{"compound": "sulfur dioxide", "space_group": "Aea2, #41", "system": "pressurized to 1.5 GPa", "method": "rev-vdW-DF2", "electron effective mass [electron masses]": 2.05}
{"compound": "TlBiF6", "space_group": "Fm-3m, #225", "system": "ε = +2.4% along [001], all other strain components zero", "method": "PBEsol", "electron effective mass [electron masses]": 0.40}
{"compound": "RhAuRb2F6", "space_group": "Fm-3m, #225", "method": "PBEsol", "electron effective mass [electron masses]": 0.67}
{"compound": "C8H12S4", "space_group": "P-1, #2", "system": "pressurized to 4.5 GPa", "method": "r2SCAN+D4", "electron effective mass [electron masses]": 1.51}
{"compound": "MoW2Se6", "space_group": "P-6m2, #187", "system": "biaxial ε∥ = +1.5%, (0001) plane", "method": "r2SCAN+D3(BJ)", "electron effective mass [electron masses]": 0.70}
{"compound": "xenon", "space_group": "P6_3/mmc, #194", "system": "pressurized to 4 GPa", "method": "PBEsol+D3(BJ)", "electron effective mass [electron masses]": 0.46}
{"compound": "NbS2H", "space_group": "R3m, #160", "method": "rVV10", "electron effective mass [electron masses]": 0.75}
{"compound": "C7H8S", "space_group": "P2_1, #4", "system": "pressurized to 6 GPa", "method": "r2SCAN+rVV10", "electron effective mass [electron masses]": 1.56}
{"compound": "TeAsI", "space_group": "P21/m", "system": "+2.4% biaxial strain in the (100) plane, other dimensions held", "method": "HLE16", "remark": "doubtful", "electron effective mass [electron masses]": 0.51}
{"compound": "SrCuSeF", "space_group": "P4/nmm", "method": "PBEsol", "electron effective mass [electron masses]": 0.24}
{"compound": "magnesium germanium arsenide", "space_group": "I-42d, #122", "system": "pressurized to 0.5 GPa", "method": "HSE06", "electron effective mass [electron masses]": 0.11}
{"compound": "carbonyl sulfide", "space_group": "R3m, #160", "method": "r2SCAN+rVV10", "electron effective mass [electron masses]": 1.54}